1. rhombohedral AuSn2Sb (space group R-3m), (11-20) slab, 8.4 Å film: DFT (r2SCAN) work function 4.46 eV
2. AgZn4 (space group C2/m): HSEsol theoretical band gap 0.00 eV
3. majindeite (Mg2Mo3O8): hybrid DFT (HSE06) (remark: doubtful: this method may have relaxed the cell to another structure than the given one) theoretical widest gap near the Fermi level 1.929 eV, theoretical gap between filled and empty levels 1.929 eV
4. orthorhombic Ca2TiO4 (space group Fddd): hybrid DFT (HSE06) theoretical widest gap near the Fermi level 5.276 eV, theoretical gap between filled and empty levels 5.276 eV